compound	space group	system	method	remark	defect formation energy [eV]
monoclinic SbTeI	C2/m	neutral Sb antisite on the I site (Sb_I), 36-atom supercell, elemental reference states	r2SCAN+D3(BJ)	-	2.47
monoclinic Mo2Ru3Si3Ge2	P2/m	neutral Si vacancy (V_Si) (next to 2 Ge, 4 Mo, 4 Ru and 4 Si), 30-atom supercell, elemental reference states	r2SCAN meta-GGA	-	1.66
rhombohedral Ga7P3As4	R3m	neutral As antisite on the Ga site (As_Ga) (site 1 of 7), 42-atom supercell, elemental reference states	DFT-LDA	doubtful: it includes the strain energy of another functional's geometry	2.13
monoclinic SnGe7Si4	Pm	neutral interstitial H atom (H_i), 24-atom supercell, elemental reference states	HSE06 hybrid DFT	doubtful: it includes the strain energy of another functional's geometry	1.77
In8P7Sb	R3m	neutral Sb-on-In antisite (site 7 of 8), 48-atom cell, from the pure elements	DFT-LDA	doubtful: it includes the strain energy of another functional's geometry	1.39
tetragonal W2Al5	P4/mbm	neutral Al vacancy (V_Al) (site 2 of 2), in the tungsten-rich limit, using a cell of 42 atoms	HSE06 hybrid DFT	doubtful: it includes the strain energy of another functional's geometry	1.83
orthorhombic InAl2As3	Cmc21	neutral As vacancy (V_As) (next to 3 Al and 1 In), 36-atom supercell, elemental reference states	r2SCAN meta-GGA	-	4.15
hexagonal Hf4AlC2Se	P-6m2	neutral Se vacancy (V_Se), 32-atom supercell, elemental reference states	HSE06 hybrid DFT	doubtful: it includes the strain energy of another functional's geometry	3.71
tetragonal Ba2PtZn3Ga4	P-4m2	neutral interstitial Ba (Ba_i), 30-atom supercell, elemental reference states	r2SCAN meta-GGA	doubtful	3.23
B2 WMo	-	neutral Mo vacancy (V_Mo), in the tungsten-rich limit, using a cell of 32 atoms	r2SCAN meta-GGA	-	3.61
tetragonal MgZr2Rh	P4mm	neutral Rh vacancy (V_Rh), 32-atom supercell, elemental reference states	TPSS	doubtful: it includes the strain energy of another functional's geometry	2.22
tetragonal Pb2CdSSe2	I4mm	neutral S vacancy (V_S), 30-atom supercell, elemental reference states	MS-B86bl	doubtful: it includes the strain energy of another functional's geometry	1.77
tetragonal In3PAsSb	P-4m2	neutral P vacancy (V_P) (site 1 of 2), 24-atom supercell, elemental reference states	HSE06 hybrid DFT	doubtful: it includes the strain energy of another functional's geometry	2.11
trigonal Nb3TiC2Ge2	P3m1	neutral Ti antisite on the Nb site (Ti_Nb) (site 2 of 3), 32-atom supercell, elemental reference states	MACE-MPA-0 (machine-learned potential)	-	-0.75
monoclinic Cs4CdZnPb2	C2/m	neutral Cd vacancy (V_Cd), 32-atom supercell, elemental reference states	DFT (PBEsol)	-	0.88
tetragonal SnSi4	I-4m2	neutral Sn vacancy (V_Sn), in the tin-rich limit, using a cell of 30 atoms	GAM	doubtful: it includes the strain energy of another functional's geometry	2.72